First-principles data

We ran r2SCAN on S at the asymmetric 61.9° grain boundary (1 -5 5)/(-7 -1 1) (Σ17) in fluorite CoSi2 (lowest arrangement found, 3.96 solute atoms per nm²) (remark: not checked against measurements; the solute changed the boundary's structure) and found that its average segregation energy per solute atom relative to the most stable site in bulk CoSi$_2$ (negative if bound) is -3.62 eV.